| Compound | Space group | Case | Theory | Remark | E_form [eV/atom] | lab value |
|---|---|---|---|---|---|---|
| orthorhombic Ba6Zn2CdIn3 | Immm | - | r2SCAN | - | -0.38 | - |
| orthorhombic Sc2S2Te | Immm | - | PBEsol | - | -1.70 | - |
| Co2PtSiGe | Amm2 | - | AM05 | doubtful: it includes the strain energy of another functional's geometry | -0.23 | - |
| rhombohedral Na2LiCu3C6 | R32 | - | r2SCAN | - | 0.24 | - |
| rhombohedral Al5PAs4 | R-3m | - | PBEsol | - | -0.26 | - |
| Ir3Rh3Pt2Al8 | Fmm2 | Fmm2 order with 43% unlike pairs | LDA+SOC | doubtful: it includes the strain energy of another functional's geometry | -0.98 | - |
| rhombohedral Co3Ga2Zn2 | R-3m | - | PET-OMat-S (machine-learned potential) | - | -0.09 | - |
| tetragonal Sc2Cu2Sn | P4/mbm | - | TM | doubtful: the cell isn't fully relaxed | -0.48 | - |
| trigonal RbAgSiBr6 | P312 | - | PBEsol | - | -0.93 | - |
| orthorhombic Cu4Mg2SiGeS8 | Amm2 | - | MS1 | doubtful: it includes the strain energy of another functional's geometry | -0.67 | - |
| tetragonal MgLaAgGa2 | I-4m2 | - | PET-MAD-S 1.6 (machine-learned potential) | - | -0.54 | - |
| tetragonal Pb2FeTaO6 | P4/mmm | - | r2SCAN | not the ground state | -2.04 | - |
| rhombohedral VMnCo4Ga2 | R-3m | R-3m ordering, 50% unlike pairs | PET-OMat-S (machine-learned potential) | - | -0.24 | - |
| trigonal HfVSn2S8 | P3m1 | ferromagnetic | LDA | doubtful: it includes the strain energy of another functional's geometry | -1.00 | - |
| Ca2Ir3As4 | P4mm | - | r2SCAN | - | -0.71 | - |
| tetragonal Ag2GaAsSe4 | I-4 | - | SCAN+rVV10 | - | -0.18 | - |
| trigonal HfSn4S4Se6 | P3m1 | - | LDA | - | -0.62 | - |
| W6CoPtNi4 | Amm2 | - | GAM | doubtful: it includes the strain energy of another functional's geometry | 0.18 | - |
| Sc4InSnC2 | P-6m2 | - | HSE06 | - | -0.77 | - |
| trigonal Ba3As2S8 | P-3m1 | - | LDA | doubtful: it includes the strain energy of another functional's geometry | -1.18 | - |
| tetragonal LaPtGe2Si | I4mm | - | HSE06 | - | -0.88 | - |
| rhombohedral Li2Lu2Pd2PbSi | R3m | - | PBEsol | - | -0.66 | - |
| orthorhombic SnTeSe | Pmn2_1 | - | PBEsol | - | -0.15 | - |
| CaMgHg2Al2 | P-3m1 | - | SevenNet-0 (machine-learned potential) | - | -0.24 | - |
| wurtzite AlSb | - | - | WC | - | -0.14 | AlSb (zincblende, F-43m): formation enthalpy = -50.2 kJ/mol (300 K) |
| trigonal MoSn2SSe5 | P3m1 | - | r²SCAN+rVV10 | - | -0.40 | - |
| monoclinic BaMgZnGa2 | C2 | - | vdW-DF-cx | doubtful: it includes the strain energy of another functional's geometry | -0.39 | - |
| orthorhombic Cr2OSBr2 | Pmmn | - | r²SCAN+rVV10 | - | -1.35 | - |
| tetragonal CaCu6As2 | P4/mmm | - | mBEEF | doubtful: it includes the strain energy of another functional's geometry | -0.29 | - |
| monoclinic Sr4Bi3SbO14 | C2/m | - | SevenNet-l3i5 (machine-learned potential) | - | -1.80 | - |
| tetragonal RhNiP | P4/nmm | - | HSE06 | doubtful: it includes the strain energy of another functional's geometry | -0.85 | - |
| AgCuHgZrS4 | I-4 | - | r2SCAN | - | -0.74 | - |